Simulation summary

r2SCAN gives Fr2CdH4 in I4/mmm a computed bandgap energy of 1.88 eV.
HSE06 gives strontium molybdate(VI) in I4_1/amd, no. 141 (on the lattice of BaMoO4) a computed bandgap energy of 5.43 eV.
r²SCAN+rVV10+SOC predicts that Rb2KTlI4 in P2/m, no. 10 has a computed bandgap energy of 3.44 eV.
HSE06 predicts that InGa5PBi5 in P3m1 has a computed bandgap energy of 0.00 eV.